With ωB97M-V//ωB97X-D3(BJ), we obtain for gaseous Cu(Si(CH2)(CH3)2(CHCH2))(hfac) (hfac: hexafluoroacetylacetonate) a 2S + 1 of the lowest-energy spin state of 2.

With ωB97M-V//ωB97X-D3(BJ), we obtain for gaseous FeCpMe(CO)2⁻ (anion of: dicarbonyl(cyclopentadienyl)(methyl)iron) a ground-state 2S + 1 value of 2.

Calculations on gaseous Co(CH3O)(EtCp) with ωB97M-V//ωB97X-D3(BJ) yield a 2S + 1 of the lowest-energy spin state of 4.

With ωB97M-V//ωB97X-D3(BJ), we obtain for gaseous Mo(SiH3O)(acac)2(OH) (acac: acetylacetonate) a 2S + 1 of the lowest-energy spin state of 3.